{"formula": "LaAgZnGa2", "sg": "I-4m2", "xc": "PET-OMat-S (machine-learned potential)", "cell volume per atom [Å³/atom]": 20.8}
{"formula": "VInO2", "sg": "R-3m", "xc": "hybrid DFT (HSE06)", "remark": "doubtful: the cells may be in different spin or electronic states, so their differences needn't come from the stated change", "lowest zone-centre optic mode frequency (negative when imaginary) [cm⁻¹]": 68.68}
{"formula": "SrBiSbSnO6", "sg": "R3", "xc": "MACE-MPA-0 (machine-learned potential)", "remark": "doubtful: the cell is unstable against strain in DFT", "K0 [GPa]": 29}
{"formula": "BiSbTe2S", "sg": "P2/m", "xc": "HSE06+D3(BJ)", "calculated electronic band gap [eV]": 0.29}
{"formula": "TiVPd2Si4", "sg": "P4/mmm", "xc": "hybrid DFT (HSE06)", "C11 [GPa]": 190.4, "C12 [GPa]": 169.3, "C13 [GPa]": 147.8, "C33 [GPa]": 217.8, "C44 [GPa]": -23.23}
{"formula": "KSe", "sg": "P63/mmc", "xc": "DFT (r2SCAN)", "remark": "doubtful", "relative permittivity εr (electronic contribution, averaged over directions)": 3.679, "static refractive index n(0) averaged over directions": 1.918}
{"formula": "MnPd2Cu", "sg": "Fm-3m", "xc": "hybrid DFT (HSE06)", "average DOS within approximately ±0.2 eV of the Fermi level [states/eV per atom]": 0.149, "spin polarization near the Fermi level [%]": -5.16, "maximum local spin moment [μB]": 4.468}
{"formula": "Cu2HgSiSTe2Se", "sg": "Cm", "xc": "WC", "cell volume per atom [Å³/atom]": 24.4}
{"formula": "TiSi4C5", "sg": "I-4", "case": "+1.2% biaxial strain in the (001) plane", "xc": "hybrid DFT (HSE06)", "calculated direct band gap [eV]": 2.866}
{"formula": "HfPdAgAl", "sg": "F-43m", "xc": "DFT (r2SCAN)", "mass density [g/cm3]": 10.31, "mean nearest-neighbor separation [Å]": 2.800, "cell length a [Å]": 6.466, "mean distance between the aluminum site and the 8 closest atoms [Å]": 2.800}
{"formula": "GaB3N4", "sg": "P-43m", "xc": "DFT (r2SCAN)", "ΔEf [eV/atom]": -0.81}
{"formula": "Rb3AuI2", "sg": "I4/mmm", "xc": "r2SCAN+D3(BJ)", "cell volume per atom [Å³/atom]": 46.7}